Ga1 In1 O4 Zn1 [P2/m], W_{In}-Li_{Zn} complex, Ga and Zn ordered in rows, charge +2, on the In site with 6 O at 2.15 to 2.21 Å, atom: O with 1 W at 1.84 Å, 1 Li at 2.22 Å and 2 In at 2.29 to 2.42 Å, 1.8 Å from the defect
functional: r2SCAN ΔSCF
remark: such values missed their lab check
O 1s binding energy shift with respect to the corresponding site in the pristine bulk: 1.27 eV
O 1s BE shift referenced to the mean over O sites in the pristine host: 1.03 eV
initial-state component of the oxygen 1s XPS chemical shift, referenced to the same crystallographic site in the defect-free host: 1.49 eV
ΔE_B(O 1s) due to final-state effects (vs. the same site in the pristine host): -0.22 eV